* lithium tetrafluoroaurate (LiAuF4) [C2/c]: HSE06 calculated least direct gap 4.35 eV
* K4RhO4 [I4/m]: r2SCAN calculated least direct gap 1.32 eV
* NaBaAlP2 [Cmme]: HSEsol calculated least direct gap 2.09 eV, density 3.45 g/cm³, energy above competing phases 22 meV/atom
* Mn2Be4As2Te3 [I-4m2]: HSE06 calculated least direct gap 1.07 eV
* RbNa2SbS4 [I-42m]: HSE06 calculated least direct gap 3.52 eV
* MoTe4Br [P-1]: HSE06 calculated least direct gap 1.27 eV
* aluminium orthoborate (AlBO3) [P2_1/c]: r2SCAN0 calculated least direct gap 9.90 eV, density 3.77 g/cm³, energy above competing phases 35 meV/atom
* LiBeP [P4/nmm]: HSE06 calculated least direct gap 2.23 eV, density 2.02 g/cm³, energy above competing phases -131 meV/atom; vs experiment: density 1.98 g/cm³ (anti-PbFCl type)
* LaMg3As3 [R3m]: HSE06 calculated least direct gap 1.85 eV
* Nb(BO3)(TeO3) [Pc]: HSE06 calculated least direct gap 4.49 eV, density 3.93 g/cm³, energy above competing phases 44 meV/atom
* dibismuth triselenide (Bi2Se3) [C2/m]: HSE06+D3 calculated least direct gap 0.73 eV, density 8.17 g/cm³, energy above competing phases 54 meV/atom; vs experiment: Bi2Se3 (R-3m): density 7.51 g/cm³ (298 K); Bi2Se3 (tetradymite, R-3m): band gap 0.27 eV (298 K)
* BaFeO2F [P63/mmc]: HSE06 calculated least direct gap 3.89 eV